Computed values

1. HfTi2Pt4Sb4 in No. 121: PET-MAD-S 1.6 (machine-learned potential) elastic tensor component C44 45.01 GPa, Voigt-Reuss-Hill Poisson ratio ν_VRH 0.354, polycrystalline longitudinal sound velocity 3.779 km s⁻¹, shear sound speed (polycrystalline) 1.798 km s⁻¹, Debye temperature from elastic constants 214.1 K
2. Ba2AgAuAs2 in No. 187: hybrid DFT (HSE06) calculated energy gap 0.00 eV
3. Si6C3SnGe2 in Fmm2: DFT (r2SCAN) calculated density 3.800 g/cm³, mean nearest-neighbour distance 1.971 Å, a-axis length 8.891 Å, unit-cell parameter b 10.68 Å, lattice parameter c 8.625 Å, average bond length from Sn to its 2 closest atoms 2.250 Å
4. TiSi3O8 in No. 65: DFT (r2SCAN) Debye temperature from elastic constants 1071 K
5. CdZn4S2Te3 in R3m, +0.8% biaxial strain in the (10-10) plane: Stillinger-Weber (force field) frequency of the lowest Γ-point optical mode (negative values denote imaginary frequencies) 38.94 cm^-1
6. Zn5AgSi in No. 123: MS-PBEl calculated energy gap 0.00 eV
7. HfW2S6 in No. 162: vdW-DF-C09 atomic volume 18.2 Å³/atom
8. CsIrS2 in No. 166: DFT-PBEsol directionally averaged hole effective mass (harmonic mean) 0.719 m_0, G_H 45.25 GPa, Young's modulus E in the Hill approximation 113.8 GPa, elastic tensor component C11 178.3 GPa, elastic tensor component C12 51.13 GPa
9. NbPt in No. 10: HISS (remark: without LO-TO splitting) highest-frequency Γ mode without LO–TO splitting 232 cm^-1
10. TaHfSi in No. 69: vdW-DF3-opt1 atomic volume 16.9 Å³/atom
11. diyttrium carbide in No. 164: DFT (r2SCAN) mean density of states in a window of roughly ±0.2 eV centred on E_F 0.861 states/eV per atom, avg. Fermi velocity v_F 2.320 10⁵ m/s, isotropically averaged Drude plasma energy 2.588 eV, free-carrier plasma energy in the ab plane 2.835 eV, ω_p ∥ c 2.006 eV, ρ × λ (directional average) 19.31 10⁻¹⁶ Ω m²
12. BaSrSn2N4 in I-4, +0.5% uniaxial strain along [110]: r2SCAN+rVV10 atomic volume 17.5 Å³/atom
13. YSc3Ga2N6 in No. 10: SevenNet-0+D3(BJ) (machine-learned potential) K_0 220 GPa
14. TaPd5 in Cmmm: DFT-PBEsol mean density of states in a window of roughly ±0.2 eV centred on E_F 0.523 states/eV per atom
15. Zn5S2SeTe2 in No. 8: DFT (r2SCAN) m_e* 0.14 m_0
16. RbLiZrF6 in P312: DFT (r2SCAN) (remark: doubtful) directionally averaged hole effective mass (harmonic mean) 6.166 m_0
17. HfNbCN in No. 109: PET-MAD-S 1.6 (machine-learned potential) K_0 230 GPa
18. ferroelectric lithium niobate, uniaxial ε_[0001] = +2.4%, ε_⊥ = 0: hybrid DFT (HSE06) calculated direct gap E_g,dir 5.080 eV [experimental value: unstrained LiNbO3 (R3c): smallest direct gap 3.8 eV (single crystal, optical absorption)]
19. CaNi3Zn2 in No. 191: hybrid DFT (HSE06) mean density of states in a window of roughly ±0.2 eV centred on E_F 0.341 states/eV per atom
20. Lu2ZrIn in No. 123: revTPSS calculated energy gap 0.00 eV
21. ScRhAu2 in No. 123, uniaxially strained by +3% along [110]: DFT (r2SCAN) a-axis length 3.995 Å, lattice parameter c 4.181 Å, calculated density 13.49 g/cm³, mean nearest-neighbour distance 2.767 Å, shortest Au nearest-neighbour distance 2.767 Å, longest Au–X distance (X = first-shell neighbor) 2.891 Å
22. Co2PdAl3 in No. 123: mBEEF atomic volume 12.1 Å³/atom
23. AlGaN2 in R3m, +0.8% biaxial strain in the (0001) plane: DFT (LDA) atomic volume 10.8 Å³/atom
24. Ru2Al2Ge in No. 164, in the Co2Al2Ge lattice: DFT (LDA) mean density of states in a window of roughly ±0.2 eV centred on E_F 0.449 states/eV per atom
25. Ta4Nb2C3 in P31m: r2SCAN+SOC enthalpy of formation -0.70 eV per atom
26. Mg3Zn2HgS6 in No. 156: TASK calculated energy gap 2.43 eV
27. MgRuPdIn in No. 216: AM05 enthalpy of formation -0.28 eV per atom
28. Hf2GaN in No. 8: DFT (r2SCAN) mean density of states in a window of roughly ±0.4 eV centred on E_F 0.323 states/eV per atom
29. lead titanate in No. 11: DD-PBE0+SOC calculated direct gap E_g,dir 4.191 eV
30. TiCu2Pt2 in No. 139: hybrid DFT (HSE06) enthalpy of formation -0.33 eV per atom
31. Hg4S3Se in No. 139: PET-MAD-S 1.6 (machine-learned potential) enthalpy of formation -0.09 eV per atom
32. K2SF4Cl2 in I4/m: HSE03 atomic volume 22.1 Å³/atom